Q: What does RPBE give for Ti substituting for Al at the Σ3 (112)[1-10] symmetric tilt grain boundary in CsCl-type NiAl (1.24 solute atoms/nm²) (remark: not checked against measurements)?
A: The minimum E_seg with respect to an equivalent bulk NiAl site (negative if bound) is -0.05 eV.